First-principles data

CH3CHI* on Rh(111) at an EtCp precoverage of 1.9 nm⁻², 1.57 nm² cell | rev-vdW-DF2 | shortest C–Rh bond length between adsorbate and surface 2.01 angstrom | shortest I–Rh bond length between adsorbate and surface 2.70 angstrom | r_max(C–H), adsorbate-internal bonds 1.11 angstrom | C–C bond length in the adsorbate 1.51 angstrom | intra-adsorbate C–I bond length 2.30 angstrom